DFT results

| Compound | Case | Theory | Remark | Bond dissociation energy at 0 K [eV] |
|---|---|---|---|---|
| the gas-phase dissociation Si(OH)3(OMe) → Si(OH)2(OMe) + OH | - | r2SCAN-D4//ωB97X-D3(BJ) | not checked against measurements | 5.61 |
| reaction ZrOCl₂(g) → ZrOCl(g) + Cl(g) | - | ωB97M-V//ωB97X-D3(BJ) | not checked against measurements | 5.13 |
| the gas-phase dissociation Ge(O)H2 → Ge(O)H + H | - | r2SCAN-D4//ωB97X-D3(BJ) | not checked against measurements | 2.75 |
| the gas-phase dissociation AlF3(thf) → AlF2(thf) + F | thf: tetrahydrofuran | ωB97M-V//ωB97X-D3(BJ) | not checked against measurements | 7.24 |
| gas-phase dissociation SiF3(NEtMe) → SiF2(NEtMe) + F | - | ωB97M-V//ωB97X-D3(BJ) | not checked against measurements | 7.01 |
| gas-phase dissociation Ru(chd)(CO) → Ru(CO) + chd | chd: 1,3-cyclohexadiene | PBE0-D3(BJ)//ωB97X-D3(BJ) | not checked against measurements | 2.60 |
| reaction GeClI₃(g) → GeI₃(g) + Cl(g) | - | CCSD(T)//ωB97X-D3(BJ) | not checked against measurements | 3.51 |
| gas-phase dissociation GaCl2(NMe3) → GaCl2 + NMe3 | - | PBE0-D3(BJ)//ωB97X-D3(BJ) | not checked against measurements | 1.19 |
| the gas-phase dissociation SnClI3 → SnClI2 + I | - | B2GP-PLYP-D3(BJ)//ωB97X-D3(BJ) | not checked against measurements | 2.33 |
| gas-phase dissociation Mo(PhEt)(CO)3 → Mo(PhEt)(CO)2 + CO | PhEt: ethylbenzene | r2SCAN-D4//ωB97X-D3(BJ) | not checked against measurements | 2.49 |
| the gas-phase dissociation GeH2I2 → GeH2I + I | - | CCSD(T)//ωB97X-D3(BJ) | not checked against measurements | 2.67 |
| gas-phase dissociation Ti(SiMe3)Cl3 → Ti(SiMe3)Cl2 + Cl | - | PBE0-D3(BJ)//ωB97X-D3(BJ) | not checked against measurements | 4.44 |
| gas-phase dissociation AsH(NHMe)2 → As(NHMe)2 + H | - | PBE0-D3(BJ)//ωB97X-D3(BJ) | not checked against measurements | 2.82 |
| gas-phase dissociation HfCp2Me → HfCp2 + CH3 | - | B2GP-PLYP-D3(BJ)//ωB97X-D3(BJ) | not checked against measurements; a ground state's spin is unsure | 3.21 |
| gas-phase dissociation HfCp2Br2 → HfCp2Br + Br | - | r2SCAN-D4//ωB97X-D3(BJ) | not checked against measurements | 3.93 |
| gas-phase dissociation ZnEtPh → ZnPh + C2H5 | - | B2GP-PLYP-D3(BJ)//ωB97X-D3(BJ) | not checked against measurements | 2.82 |